With transition-state theory on ωB97M-V//r2SCAN+rVV10, we obtain for the reaction O-H* + Ru(PhEt)(Et-chd) → O-Ru(PhEt)(Et-chd·H)* (Ru(PhEt)(Et-chd) = (1-ethyl-1,4-cyclohexadiene)(ethylbenzene)ruthenium) on amorphous SiO2 surface bearing 4.1 OH groups per nm² (1.45 nm² supercell, gas pressure 10 Pa) (remark: r2SCAN+rVV10 missed its lab check on sticking probabilities; a higher saddle may lie on the way; a lower path may exist; an approximate top, which may be no true saddle; one patch of a glass that a learned potential made; the adsorbed and transition states count from slightly different forms of the surface; the slab has a lower form) an Arrhenius activation energy at 250 °C, relative to the adsorbed state of 0.45 eV, a common logarithm of the forward reaction rate coefficient (per second, from the adsorbed state) at 250 °C of 8.3 and a log₁₀ of the forward reaction rate per surface site (s⁻¹) at 250 °C, back reaction ignored of 4.1.